Simulation summary

According to ωB97M-V with measured sublimation enthalpies, the reaction MoCp(CO)2(NO)(g) + 2 O3(g) → Mo(s) + 3 CO2(g) + HCN(g) + 3 CO(g) + 2 H2(g) (remark: this method missed its lab check) has a heat of reaction at 298 K (ΔH) of -16.19 eV.